First-principles data

Within GGA-PBE, La8O8TeSSe2 (C2/m) (remark: doubtful) is found to have an electron effective mass of 0.95 electron masses.
The (100) surface of TaReSi4 (C2/m) (7.9 Å film) was studied in WC, where its work function equals 4.9 eV.
Within MACE-MPA-0 (machine-learned potential), the point defect Sn_Si⁰ (site 1 of 2) in ordered Sn0.25Ge0.25Si0.5O2 (Cmm2) (vs. pure elements, 24 atoms/cell) is found to have a formation energy of 3.8 eV.
Be5Zr (P6/mmm) was studied in r²SCAN, where its density of states within about 0.4 eV of the Fermi level equals 0.228 states/eV per atom.
Within GGA-PBE, the point defect v_As⁰ in wurtzite AlAs (P63mc) (supercell of 72 atoms, under aluminum-rich conditions) (remark: doubtful: it includes the strain energy of another functional's geometry) is found to have a formation energy of 2.7 eV.
RbK5F6 (C2/m) was studied in PET-MAD-S 1.6+D3(BJ) (machine-learned potential), where its formation energy equals -3.0 eV per atom.
A two-dimensional (2D) nanosheet of NbWSe4 (C2/m) (1L) was studied in PBE+D3(BJ), where its mean distance to the nearest neighbour equals 2.550 Å, its height between the outermost atoms equals 3.432 Å, its lattice constant a equals 3.363 Å and its lattice constant b equals 5.822 Å.
The (11-20) surface of B3P2Sb (P3m1) (5.1 Å film) was studied in LDA (remark: doubtful: it includes the strain energy of another functional's geometry), where its surface energy equals 1.7 J/m².
The point defect H_i⁰ in cubic double perovskite Ba2NaOsO6 (30-atom supercell) was studied in HSE, where its net spin moment of the cell equals 4 μB and its largest spin moment on one atom equals 0.708 μB.
The (100) surface of RuVO4 (Cmmm) (6.5 Å film) was studied in GGA-PBEsol, where its surface energy equals 1.1 J/m².
The (010) surface plane of CuAl3 (C2/m) (thickness t = 4.2 Å) was studied in GGA-PBE (remark: doubtful: it includes the strain energy of another functional's geometry), where its surface energy equals 1.2 J/m².
Within revPBE, the (11-20) surface plane of Cd3S2Se (P3m1) (thickness t = 4.3 Å) (remark: doubtful: it includes the strain energy of another functional's geometry) is found to have a surface energy of 0.2 J/m².
Within GGA-PBEsol, the (11-20) surface of AgGaO2 (P3m1) (4.7 Å film) is found to have a mean distance to the nearest neighbour of 1.917 Å, a distance between the film's outermost nuclei of 4.076 Å and a shortest distance between two atoms of 1.774 Å.
Within LDA, Ni3Si (Pm-3m) (remark: doubtful) is found to have a density of states within about 0.2 eV of the Fermi level of 0.461 states/eV per atom.
Within GGA-PBEsol, the point defect Sn_In (site 1 of 3) in In3Ga2AlSb6 (P1) (1 of 6 replaced) is found to have a lattice constant a of 4.506 Å, a lattice constant b of 7.772 Å, a lattice constant c of 11.85 Å, a mean distance from the doped site to its 4 nearest neighbours of 2.851 Å and a change in volume per atom of 1.052 %.
Within LAK, the (001) surface of LiAlO2 (P41212) (7.8 Å film) is found to have an electron affinity of 2.3 eV.